We ran rev-vdW-DF2 on *Al(CH₃)F₂ → *Al(CH₃)F + *F over Pt(111) and found that its d(Al–F) at the transition state for the bond being cleaved is 3.00 Å, its imaginary frequency of the transition state (magnitude, rigid slab) is 37 cm-1, its Bader charge on the adsorbate in the transition state (net) is 0.73 e and its ΔZPE‡ (forward) is -0.02 eV.